Calculated properties

alpha-N4Si3, Ti substitutional on Si, on the 6c site with 4 N neighbours at a mean 1.74 Å / r²SCAN / QTAIM charge of the Ti atom with the defect in the -3 charge state 1.59 e